First-principles data

When Sr$_2$AlO$_4$ [I4/mmm, No. 139] is calculated with HSE06, the formation energy is -2.6 eV/atom. When Ti$_2$ZrVGe$_2$ [P$\bar{4}$m2, No. 115] ((001) biaxial strain, ε = -0.5%) is calculated with SG4, the atomic volume is 16 Å3/atom. When Al$_3$As$_2$Sb [I$\bar{4}$m2, No. 119] is calculated with HSE06, the calculated energy band gap is 1.8 eV. When CaCuF6 [R-3] (+1.6% biaxial strain in the (0001) plane) is calculated with PBEsol (remark: doubtful: the average over energy may be far from the value at the Fermi level itself, and can even change the other way), the N(E) within ~0.2 eV of E$_F$ is 0.666 states/eV per atom.